{"compound": "tetragonal strontium titanium oxide", "system": "V_O-V_Ti pair, charge -1, spin 1/2, on the O site with 4 Sr and 2 Ti at a mean 2.49 Å, about C1 symmetry, nucleus: Ti with 6 O at 1.84 to 2.03 Å, 2.0 Å from the atom with the most spin", "method": "r2SCAN on HSE06 geometries", "remark": "this charge is never the stable one; some of the distortion may be the host's own; in a test radical the isotropic part was over 25% off the all-electron value", "isotropic hyperfine parameter a for ⁴⁷Ti [MHz]": 6.08, "dipolar hyperfine constant T for ⁴⁷Ti (A∥ = a_iso + 2T) [MHz]": -0.51}
{"compound": "Cl atom elimination from GaCl(AsH3) upon gas-phase electron capture to leave the Ga(AsH3)⁻ anion", "method": "r2SCAN-D4//ωB97X-D3(BJ)", "remark": "not checked against measurements", "reaction threshold energy from thermochemistry at 0 K [eV]": 4.05}
{"compound": "diamond cubic Si", "space_group": "Fd-3m", "system": "As on Si's site next to interstitial N, in its lowest form at each charge", "method": "DFT-HSE06", "remark": "the pair may not be bound", "defect level E(+2/0) − Ev, hydrostatic strain with ΔV/V₀ = -1.5% [eV]": 0.180, "defect level E(+2/0) − Ev, hydrostatic strain with ΔV/V₀ = +1.5% [eV]": 0.160, "Ev-referenced +2/0 charge-state transition energy at -2% biaxial strain in the (001) plane, most favourable orientation [eV]": 0.213, "Ev-referenced +2/0 charge-state transition energy at +2% biaxial strain in the (001) plane, most favourable orientation [eV]": 0.047, "thermodynamic transition level (+2/0) relative to the valence band maximum, uniaxial stress along [110] giving -1% strain, energetically preferred orientation [eV]": 0.157, "thermodynamic transition level (+2/0) relative to the valence band maximum, uniaxial stress along [110] giving +1% strain, energetically preferred orientation [eV]": 0.123}
{"compound": "InMe3 adsorbed on fluorinated monoclinic HfO2(001), with 7.6 bridging F per nm²", "system": "coverage 0.95 per nm², intact", "method": "ωB97M-V//r2SCAN+rVV10", "remark": "not checked against measurements; one of several forms of this termination; the surface is metastable, as it has a lower form", "E_ads (negative for stable adsorption) [eV]": -1.24}
{"compound": "quartz (silicon dioxide)", "space_group": "P3_221", "system": "Sn_Si-H_i pair, charge 0, spin 1/2, about C1 symmetry, nucleus: Sn with 3 O at 1.94 to 2.01 Å, part of the defect and with the most spin", "method": "DFT-HSE06", "remark": "the isotropic part lacks core polarization", "A(¹¹⁹Sn) principal value (smallest in magnitude) [MHz]": -14358, "principal ¹¹⁹Sn hyperfine coupling constant of intermediate magnitude [MHz]": -14365, "principal ¹¹⁹Sn hyperfine coupling constant of largest magnitude [MHz]": -15183}
{"compound": "CH2NH2(a) → CH2NH(a) + H(a) on the W(110) facet", "method": "optB88-vdW//rev-vdW-DF2", "remark": "not checked against measurements", "ΔEr (each adsorbed species calculated separately) [eV]": -0.85}
{"compound": "Si0.5Ge0.5(100)-(2×1), with one Cl on each dimer atom", "system": "reaction Cl* + SiH4 → H* + SiH3Cl, 1.22 nm² cell", "method": "rev-vdW-DF2//r2SCAN+rVV10", "remark": "not checked against measurements; one random arrangement of the alloy", "reaction energy with the products still adsorbed, referenced to the separated reactants [eV]": -0.12, "reaction energy from the separated reactants to the separated products [eV]": -0.18}
{"compound": "gaseous TaEtCl3", "system": "name: trichloro(ethyl)tantalum", "method": "ωB97M-V without VV10//ωB97X-D3(BJ)", "remark": "not checked against measurements", "mean static electronic polarizability volume α′ [Å3]": 16.5}
{"compound": "monoclinic zirconium oxide", "space_group": "P2_1/c", "system": "La_Zr, charge 0, spin 1/2, about C1 symmetry, nucleus: Zr with 7 O at 2.03 to 2.33 Å, 3.93 Å from the atom with the most spin", "method": "DFT-HSE06", "remark": "a lower, rearranged state exists", "quadrupole interaction constant eQV_zz/h for zirconium-91 [MHz]": 23.9, "ηQ": 0.77, "atomic spin population (Voronoi partitioning) [electrons]": 0.005, "s-projected spin magnetization within the atom's PAW sphere [electrons]": 0.001, "p contribution to the site's PAW-sphere spin magnetisation [electrons]": 0.002, "d-projected spin magnetization within the atom's PAW sphere [electrons]": 0.001}
{"compound": "gas-phase reaction Hdmap → CH3N(CH3)CH2CHCH2 + H2O", "system": "Hdmap: 1-dimethylamino-2-propanol", "method": "r2SCAN-D4//PBE0-D3(BJ)", "remark": "not checked against measurements", "heat of reaction, ΔH, at 298 K [kJ mol⁻¹]": 72.7}
{"compound": "monoclinic gallia", "system": "Al_Ga-O_i pair, charge -1, spin 1/2, on the Ga site with 6 O at a mean 2.00 Å, about C1 symmetry, nucleus: Ga with 5 O at 1.87 to 2.00 Å, 2.0 Å from the atom with the most spin", "method": "r2SCAN on HSE06 geometries", "remark": "this charge is never the stable one", "⁶⁹Ga nuclear quadrupole coupling eQV_zz/h [MHz]": -17.0, "atomic spin population (Voronoi partitioning) [electrons]": -0.009}
{"compound": "amorphous InGaZnO4 (cooled at 270 K/ps)", "system": "In atom (bonded to 5 O at 2.07 to 2.30 Å), defect-free, quenched sample 5", "method": "r2SCAN with semicore states", "remark": "such values missed their lab check, which had only other elements; a learned potential made the glass", "indium-115 quadrupolar coupling C_Q [MHz]": 209}
{"compound": "4-layer stack of WSi2N4 in AbBcBbA BcCaCcB AbBcBbA BcCaCcB stacking", "system": "sites lettered from the bottom, anions in capitals", "method": "DFT (LDA)", "remark": "not checked against measurements", "atom-averaged electrostatic potential of layer 2 minus that of layer 1 (counting from the bottom) [mV]": 137.3, "atom-averaged electrostatic potential of layer 3 minus that of layer 2 (counting from the bottom) [mV]": -133.6, "atom-averaged electrostatic potential of layer 4 minus that of layer 3 (counting from the bottom) [mV]": 132.3}
{"compound": "the gas-phase reaction Pb(NEtMe)2 → Pb(NHMe)(NEtMe) + C2H4", "method": "PBE0-D3(BJ)", "remark": "not checked against measurements", "single-step enthalpy barrier at 298 K [kJ mol⁻¹]": 238.5, "entropy of activation at 298 K and 1 bar (one step) [J/(mol K)]": 0}
{"compound": "clean Cu(111) surface", "system": "reaction [C4H9S]* + AlMe3 → Me* + [C4H9S]AlMe2 (AlMe3 = trimethylaluminium) at a full inhibitor layer of butanethiol (bound by BuSH → C4H9S* + ½ H2; 6.1 per nm²), 1.48 nm² cell, gas at 10 Pa", "method": "transition-state theory on r2SCAN+rVV10", "remark": "not checked against measurements; a higher saddle may lie on the way; from a constrained structure, not a true saddle; with estimated vibrations", "log10 of the net rate per site in s⁻¹ at 150 °C, ignoring competing reactions": -28.8, "log10 of the net rate per site in s⁻¹ at 250 °C, ignoring competing reactions": -23.4, "log10 of the net rate per site in s⁻¹ at 350 °C, ignoring competing reactions": -19.7}
{"compound": "Cu3Au-type ScIr3", "system": "averaged over orientations, single crystal with fully diffuse surfaces", "method": "r2SCAN+SOC + a Boltzmann size-effect model", "remark": "not checked against measurements; its bulk resistivity comes from a calculation that missed its lab check", "resistivity at 295 K for a film thickness of 5 nm [uOhm cm]": 35.4, "resistivity at 295 K for a film thickness of 10 nm [uOhm cm]": 31.5, "resistivity at 295 K for a film thickness of 20 nm [uOhm cm]": 29.7, "resistivity at 295 K for a film thickness of 50 nm [uOhm cm]": 28.6}
{"compound": "gas-phase ion-pair formation e⁻ + ZnCl(OMe) → ZnCl⁻ + OCH3⁺ (rearranged) + e⁻", "method": "B2GP-PLYP-D3(BJ)//ωB97X-D3(BJ)", "remark": "not checked against measurements", "reaction threshold energy from thermochemistry at 0 K [eV]": 8.56}
{"compound": "β-trisilicon tetranitride", "system": "C_N-C_N pair, charge -1, spin 1/2, on the N site with 3 Si at a mean 1.73 Å and the N site with 3 Si at a mean 1.73 Å, about C3h symmetry, nucleus: N with 3 Si at 1.70 to 1.74 Å, 2.89 Å from the atom with the most spin, mean of 3 alike", "method": "PBEsol on HSE06 geometries", "remark": "this charge is never the stable one", "¹⁴N isotropic hyperfine coupling constant [MHz]": -1.72, "¹⁴N anisotropic hyperfine constant b (A∥ = a + 2b) [MHz]": 0.37, "¹⁴N quadrupole coupling constant e²qQ/h [MHz]": -2.04, "atomic spin population (Voronoi partitioning) [electrons]": 0.004}
{"compound": "gas-phase dissociative ionization e⁻ + RuCpMe(CO)2 → RuCp(CO)2 + CH3⁺ + 2 e⁻", "method": "B2GP-PLYP-D3(BJ)//ωB97X-D3(BJ)", "remark": "not checked against measurements", "reaction threshold energy from thermochemistry at 0 K [eV]": 12.20}
{"compound": "gas-phase reaction [BCl2(NH2)]2 → 2 BCl2(NH2)", "method": "CCSD(T)//PBE0-D3(BJ)", "remark": "not checked against measurements", "ΔH_diss(298 K) [kJ mol⁻¹]": 69.6}
{"compound": "one Sn atom on defect-free freestanding single-layer 1T-ZrS2", "method": "HSE06+rVV10 on r2SCAN+rVV10 geometries", "remark": "the same calculation in r2SCAN+rVV10 missed its lab check; may not be converged", "Eb at the lowest-energy site, relative to the free atom (positive = bound) [eV]": 2.33, "energy at the top of the pass-through barrier, relative to the atom far from the sheet [eV]": 1.50}
{"compound": "amorphous indium gallium oxide with an atomic In:Ga ratio of 2:1", "system": "In atom (neighbours O at 2.12, 2.18, 2.23, 2.24 and 2.32 Å; nearest metal Ga at 3.39 Å; 2.28 Å from the defect) at an O vacancy (charge +1; the missing O was bonded to 1 In and 2 Ga; nearest metals Ga at 1.8 Å, Ga at 2.1 Å, In at 2.3 Å, In at 3.1 Å and In at 3.5 Å)", "method": "LAK on r2SCAN geometries", "remark": "not checked against measurements; a learned potential made the glass; it may ionize in a larger cell; the isotropic part lacks core polarization; this form is never the stable one in HSE06", "a_iso(¹¹⁵In) [MHz]": 719, "principal ¹¹⁵In hyperfine coupling constant of least magnitude [MHz]": 697, "intermediate-magnitude principal value of the ¹¹⁵In hyperfine tensor [MHz]": 701, "A_max(¹¹⁵In) (hyperfine principal value of largest magnitude) [MHz]": 758}
{"compound": "rutile TiO2 with 1 Al for Ti and 1 F for O in 16 formula units", "system": "lowest arrangement found, stress-free, space group Cm, the ideal rutile cell's axes a ≤ b, single domain at 0 K and fixed strain", "method": "DFT (LDA)", "remark": "the same calculation in r2SCAN+rVV10 missed its lab check; the cell is polar, so this may be a frozen ferroelectric's response; undoped rutile TiO2 comes out much too soft", "directionally averaged static relative permittivity εr": 159, "static k-value in the a direction": 116, "static dielectric constant along b": 116, "static permittivity εc": 245}
{"compound": "amorphous In-Ga-Zn oxide (In:Ga:Zn = 1:2:1)", "system": "H atom (of a hydroxyl; nearest O at 1.003 and 1.57 Å; its O has Ga at 1.85 Å (which has 4 O), In at 2.11 Å (6 O)) at interstitial H (charge +1; as a hydroxyl; nearest metals Ga at 2.5 Å, Ga at 2.5 Å, In at 2.6 Å, Ga at 2.9 Å and Ga at 3.3 Å)", "method": "LAK on r2SCAN geometries", "remark": "such values missed their lab check, which had only other elements; a learned potential made the glass", "²H NMR quadrupolar coupling parameter C_Q [MHz]": 0.180, "asymmetry parameter η of the electric field gradient tensor": 0.07}